Formula, Space group, Functional, Energy above hull [meV/atom], Cohesive energy [eV/atom], Density [g/cm³]
K6CdO4, P63mc, DFT-r2SCAN, 0.0, 2.86, 3.18